DFT results

compound & symmetry & case & functional & remark & result \\
\hline
NiSn & P6/mmm & - & HSE & - & lowest zone-centre optic mode frequency (negative when imaginary) 84.62 1/cm \\
NbPt$_3$S$_8$ & P$\bar{3}$m1 & same cell size and shape as NbSn$_3$S$_8$ & r²SCAN+rVV10 & - & lowest zone-centre optic mode frequency (negative when imaginary) -81.02 1/cm \\
MnCoZn$_4$ & P4/mmm & - & HSE & doubtful: the run may have ended in a false, metastable or unconverged electronic or spin state & lowest zone-centre optic mode frequency (negative when imaginary) -246.4 1/cm \\
Mg$_2$ZnCdHf$_2$O$_8$ & Imm2 & - & PBE0 & - & lowest zone-centre optic mode frequency (negative when imaginary) 80.29 1/cm \\
TaNbN$_2$ & Pmm2 & - & PET-MAD-S 1.6 (machine-learned potential) & - & lowest zone-centre optic mode frequency (negative when imaginary) 189.1 1/cm \\
TaVPt2Al2 & P-4m2 & - & MACE-MPA-0 (machine-learned potential) & - & lowest zone-centre optic mode frequency (negative when imaginary) 90.09 1/cm \\
V$_4$AuC$_2$P & P$\bar{6}$m2 & - & PET-OMat-S (machine-learned potential) & - & lowest zone-centre optic mode frequency (negative when imaginary) 72.66 1/cm \\
Be$_3$Zn$_2$SeTe$_4$ & R3m & - & r²SCAN & - & lowest zone-centre optic mode frequency (negative when imaginary) 38.86 1/cm; direction-averaged optical dielectric constant 7.005; isotropically averaged refractive index n(λ → ∞) 2.647 \\
Ti$_3$Pd$_5$ & P4/mmm & biaxially strained by -0.8% in the (110) plane & r²SCAN & - & lowest zone-centre optic mode frequency (negative when imaginary) 62.16 1/cm \\
Mg$_6$LaTi & P4/mmm & - & GGA-PBEsol & not the ground state & lowest zone-centre optic mode frequency (negative when imaginary) 49.64 1/cm \\
chalcopyrite copper aluminium disulphide & - & - & HISS & - & lowest zone-centre optic mode frequency (negative when imaginary) 83.96 1/cm \\
LaLuCo2Si2 & Imma & +2.4% uniaxial strain along [100] & GGA-PBEsol & - & lowest zone-centre optic mode frequency (negative when imaginary) 92.06 1/cm \\
Mg$_3$Cd$_3$Se$_5$Te & P3m1 & uniaxial strain ∥ [0001]: -1.6% & r²SCAN & - & lowest zone-centre optic mode frequency (negative when imaginary) 21.87 1/cm \\
TaWMo$_2$ & Cmmm & - & GGA-PBEsol & - & lowest zone-centre optic mode frequency (negative when imaginary) 86.45 1/cm; electron-phonon coupling constant λ 0.213; electron mean free path at 300 K 22.18 nm \\
ZrSSe & R$\bar{3}$m & - & rev-vdW-DF2 & - & lowest zone-centre optic mode frequency (negative when imaginary) 23.88 1/cm \\
CuCNSe & P63mc & on the lattice of CuCNS & r²SCAN & - & lowest zone-centre optic mode frequency (negative when imaginary) -29.78 1/cm \\
CoAgTe4 & P2/m & - & HISS & - & lowest zone-centre optic mode frequency (negative when imaginary) 63.12 1/cm \\
ZnAl$_2$GeN$_4$ & I$\bar{4}$2m & - & vdW-DF2 & - & lowest zone-centre optic mode frequency (negative when imaginary) 185.2 1/cm \\
BaSrAg$_4$Ge$_2$Si$_2$ & Amm2 & biaxially strained by +1.5% in the (001) plane & SevenNet-l3i5 (machine-learned potential) & - & lowest zone-centre optic mode frequency (negative when imaginary) 37.33 1/cm \\
Pb$_3$GeSSe$_3$ & Cm & same cell size and shape as Pb$_3$SnSSe$_3$ & HSE & - & lowest zone-centre optic mode frequency (negative when imaginary) -51.01 1/cm \\
MgIn$_2$SeS$_3$ & P1 & uniaxial strain ∥ [100]: +2.4% & r²SCAN & - & lowest zone-centre optic mode frequency (negative when imaginary) 78.15 1/cm; direction-averaged optical dielectric constant 5.063; isotropically averaged refractive index n(λ → ∞) 2.250 \\
Be2SSe & I-42d & - & r²SCAN & - & lowest zone-centre optic mode frequency (negative when imaginary) 167.0 1/cm; direction-averaged optical dielectric constant 5.287; isotropically averaged refractive index n(λ → ∞) 2.299; n$_e$ − n$_o$ 0.000 \\
dry ice (carbon dioxide) & - & at a pressure of 6 GPa & rVV10 & - & lowest zone-centre optic mode frequency (negative when imaginary) 113.3 1/cm \\
Cd₂AsBr & #122 & - & HISS & - & lowest zone-centre optic mode frequency (negative when imaginary) 30.78 1/cm \\